DFT results

boundary diffusion of the substitutional-Si/Ni-site-vacancy pair along the Σ3 (111) symmetric tilt boundary with [1-10] tilt axis in CsCl-type NiAl by r2SCAN (remark: not checked against measurements; the defect's lowest form includes an antisite, and might come apart) -> defect segregation energy with respect to bulk NiAl (negative = bound) -1.29 eV